{"compound": "4H-silicon carbide", "system": "vacancy on the Si sublattice neighboring a B substitutional on Si", "method": "HSE", "remark": "B_Si–v_Si(0) can rearrange into a lower defect; B_Si–v_Si can rearrange into a lower defect", "(-/0) acceptor level above the valence band [eV]": 1.03, "(-/0) acceptor level below the conduction band [eV]": 2.11}
{"compound": "sulvanite copper niobium sulfide", "system": "Tm substitutional on Cu", "method": "r²SCAN with HSE06 band edges", "remark": "4f levels left out", "(+/2+) double donor level above the valence band [eV]": 1.15, "(+/2+) double donor level below the conduction band [eV]": 1.48, "(0/+) donor level above the valence band [eV]": 1.81, "(0/+) donor level below the conduction band [eV]": 0.82, "(-/0) acceptor level above the valence band [eV]": 2.41, "(-/0) acceptor level below the conduction band [eV]": 0.22}
{"compound": "indium(III) sulfide", "space_group": "R-3c", "system": "Zn substitutional on In", "method": "HSE", "(-/3+) transition level above the valence band [eV]": 0.75, "(-/3+) transition level below the conduction band [eV]": 0.65}
{"compound": "LiZn(CO3)(OH)", "space_group": "Pmn2_1", "system": "Cl substitutional on O, site 2a: 0 0.53 0.94", "method": "HSE", "(-/+) transition level above the valence band [eV]": 4.47, "(-/+) transition level below the conduction band [eV]": 1.46}
{"compound": "TbHo3S6", "space_group": "P21/m", "system": "Zr on Ho's site, site 2e at 0.16 0.25 0.58", "method": "r²SCAN with HSE06 band edges", "remark": "4f levels left out", "(0/+) donor level above the valence band [eV]": 1.86, "(0/+) donor level below the conduction band [eV]": 0.04}
{"compound": "Hg2GeO4", "space_group": "Fddd", "system": "Ge self-interstitial", "method": "HSE", "remark": "further charges may be stable", "(2+/4+) transition level above the valence band [eV]": 1.34, "(2+/4+) transition level below the conduction band [eV]": 0.95, "(+/2+) double donor level above the valence band [eV]": 2.11, "(+/2+) double donor level below the conduction band [eV]": 0.18, "(0/+) donor level above the valence band [eV]": 2.24, "(0/+) donor level below the conduction band [eV]": 0.04}
{"compound": "Al2CS", "space_group": "I-42d", "system": "C-on-S antisite defect", "method": "DD-RSH-CAM", "remark": "further charges may be stable", "(2+/4+) transition level above the valence band [eV]": 0.52, "(2+/4+) transition level below the conduction band [eV]": 2.39, "(-/2+) transition level above the valence band [eV]": 1.14, "(-/2+) transition level below the conduction band [eV]": 1.77, "(2-/-) double acceptor level above the valence band [eV]": 1.72, "(2-/-) double acceptor level below the conduction band [eV]": 1.19}
{"compound": "alpha-silicon nitride", "system": "Y substitutional on Si, direct coordinates 0.08 0.51 0, Wyckoff symbol 6c", "method": "DD-RSH-CAM", "(-/0) acceptor level above the valence band [eV]": 2.13, "(-/0) acceptor level below the conduction band [eV]": 5.16}